Computed values

We ran DFT (r2SCAN) on cubic U3Rh3Sb4 (I-43d) and found that its N(E_F) is 1.02 per eV per atom.

When orthorhombic Rh3Pt3Sn2 (Pmmm) is calculated with DFT (r2SCAN), the N(E_F) is 0.66 per eV per atom.

We ran DFT (r2SCAN) on tetragonal NpCuPO (P4/nmm) and found that its N(E_F) is 0.066 per eV per atom.

We ran r2SCAN+rVV10 on tetragonal La4Ni3Sb8 (I-42m) and found that its N(E_F) is 0.52 per eV per atom.